Computed values

Br substituting for Te in tetradymite Bi$_2$Te$_2$S (site fraction 1/14) was studied in HSE06+D3(BJ), where its substitution energy E$_{sub}$ equals -0.16 eV. Within HSE, S substituting for P (4-fold site) in RbZn$_4$P$_3$ (R$\bar{3}$m, rhombohedral) (site fraction 1/12) (remark: doubtful: the run may have ended in a false, metastable or unconverged electronic or spin state) is found to have a computed max. energy gap near E$_F$ of 1.018 eV. Within rMS-RPBEl, neutral antisite Al on the Ni sublattice in FeCoNiAl (F$\bar{4}$3m, cubic) (32 atoms per supercell) is found to have an electronic DOS in a window of about ±0.4 eV centered on the Fermi energy of 0.720 states/eV per atom, a DOS spin polarization near E$_F$ of -56.76 %, a M$_{tot}$ per cell of 39.16 Bohr magnetons and a largest on-site spin moment of 2.971 Bohr magnetons. a Lu$_2$Cu$_2$In(100) slab (P4/mbm, tetragonal) (7.2 Å slab) was studied in GGA-PBEsol, where its WF equals 3.46 eV. a TaVCrC$_2$(11$\bar{2}$0) slab (R3m, rhombohedral) (4.5 Å slab) was studied in HISS, where its WF equals 3.80 eV. Within HSE, I substituting for Te (site 2 of 2) in Zn$_5$STe$_4$ (Cm, monoclinic) (site fraction 1/12) is found to have a substitution energy E$_{sub}$ of 1.65 eV. Within PET-OMAD-S (machine-learned potential), Ba$_3$Sr$_2$Ca (Cmmm, orthorhombic) is found to have a G$_H$ of 6.54 GPa, an E$_{Hill}$ of 16.11 GPa, a Voigt-Reuss-Hill Poisson ratio ν$_{VRH}$ of 0.232, a polycrystalline longitudinal elastic wave velocity v$_l$ of 2.384 km s⁻¹, a transverse sound velocity v$_t$ of the polycrystalline aggregate of 1.408 km s⁻¹ and an elastic Debye temperature θ$_D$ of 123.9 K. Within HSE, a neutral H vacancy defect (6-fold site) in a sheet of LaH$_2$Cl (72-atom supercell, elemental reference states) (remark: doubtful: it includes the strain energy of another functional's geometry) is found to have a defect formation enthalpy ΔH$_f$ of 1.13 eV. A neutral Hf self-interstitial in HfZr$_3$O$_8$ (C222, orthorhombic) (36-atom supercell, elemental reference states) was studied in GGA-PBEsol (remark: doubtful: a label or description may not fit the structure that was computed), where its defect formation enthalpy ΔH$_f$ equals 3.35 eV. Within N12, a SnPtS$_2$Te$_2$(010) slab (Imm2, orthorhombic) (7.8 Å slab) (remark: doubtful: it includes the strain energy of another functional's geometry) is found to have a γ$_{surf}$ of 0.24 J/m^2. A neutral Zn vacancy defect in Y$_3$Rh$_2$AuZn$_3$ (P31m, trigonal) (27 atoms per supercell) was studied in r²SCAN, where its electronic DOS in a window of about ±0.4 eV centered on the Fermi energy equals 0.554 states/eV per atom. Within vdW-DF3-opt2, neutral antisite La on the Ga sublattice in LaGa$_3$ (P6$_3$/mmc, hexagonal) (supercell of 24 atoms, under gallium-rich conditions) (remark: doubtful: it includes the strain energy of another functional's geometry) is found to have a defect formation enthalpy ΔH$_f$ of 3.91 eV.